r2SCAN meta-GGA run on BiU3N4 [P4/mmm] finished: E_f = -1.50 eV per atom
r2SCAN+rVV10 run on NiAuBi4 [C2/c] finished: E_f = 0.10 eV per atom
r2SCAN meta-GGA run on CaY4Ag5 [P4/mmm] finished: E_f = -0.31 eV per atom
r2SCAN meta-GGA run on Sr8CoMn2N8 [C2/m] finished: E_f = -0.85 eV per atom
r2SCAN meta-GGA run on CuZrF6 [I4/mmm] finished: E_f = -3.17 eV per atom
r2SCAN meta-GGA run on Nb5V [C2/m] finished: E_f = 0.02 eV per atom
r2SCAN meta-GGA run on SrFe2B6 [Immm] finished: E_f = -0.28 eV per atom
r2SCAN meta-GGA run on LaRh2Sn2 [P4/nmm] finished: E_f = -0.81 eV per atom
r2SCAN+rVV10 run on Cs2CaTe2 [Ibam] finished: E_f = -1.49 eV per atom
r2SCAN meta-GGA run on Tl3AcAs2O6 [P-3m1] finished: E_f = -1.67 eV per atom
r2SCAN+rVV10 run on CaLa3Y2Te6 [C2/m] finished: E_f = -1.75 eV per atom
r2SCAN meta-GGA run on BaLaNi4Si2 [P-6m2] finished: E_f = -0.54 eV per atom
r2SCAN meta-GGA run on Na4MgU3N8 [R-3m] finished: E_f = -1.11 eV per atom
r2SCAN meta-GGA run on ScRhO3 [P21/c] finished: E_f = -2.37 eV per atom
r2SCAN+rVV10 run on BiIn3Te6 [P21/m] finished: E_f = -0.31 eV per atom
r2SCAN+rVV10 run on Cs2Rb2ZnP2 [R-3m] finished: E_f = -0.51 eV per atom
r2SCAN+rVV10 run on C20H22Br2I2N8O4S2 [P-1] finished: E_f = -0.19 eV per atom
r2SCAN meta-GGA run on Hf3PtN [Cmcm] finished: E_f = -1.37 eV per atom
r2SCAN meta-GGA run on TiTa2Mo3 [P4/mmm] finished: E_f = -0.12 eV per atom
r2SCAN meta-GGA run on ScNbSi2 [P2/c] finished: E_f = -0.74 eV per atom
r2SCAN+rVV10 run on C12H10Br3N3O2 [P-1] finished: E_f = -0.18 eV per atom
r2SCAN+U run on Cu3SnO4 [I-42m] finished: E_f = -0.88 eV per atom
r2SCAN meta-GGA run on Ti4Ni3 [R-3] finished: E_f = -0.27 eV per atom
r2SCAN meta-GGA run on Ac2(CN2)S2 [C2/m] finished: E_f = -1.73 eV per atom
r2SCAN meta-GGA run on DyCd2 [P6/mmm] finished: E_f = -0.38 eV per atom
r2SCAN meta-GGA run on Li5AmO5 [C2/m] finished: E_f = -2.25 eV per atom
r2SCAN meta-GGA run on Rh5PdSn3 [P63/mcm] finished: E_f = -0.37 eV per atom
r2SCAN meta-GGA run on SrPd9Ge2 [I41/amd] finished: E_f = -0.47 eV per atom
r2SCAN+rVV10 run on BaAu2Te2 [Pnma] finished: E_f = -0.83 eV per atom
r2SCAN meta-GGA run on LaCu2Sn2 [P4/nmm] finished: E_f = -0.50 eV per atom
r2SCAN meta-GGA run on Na4MnIn3Se8 [R-3m] finished: E_f = -1.00 eV per atom
r2SCAN meta-GGA run on Li2BaAsH [Cmcm] finished: E_f = -0.91 eV per atom